NaLuTe2 in R-3m, gap: HSE06, wavelength: 589, thickness: 500 by r2SCAN with independent particles and HSE06's gap, at 589 nm → sub-direct-gap refractive index n(589 nm) 2.80, refractive-index anisotropy Δn at 589 nm (when below the direct energy gap) 0.262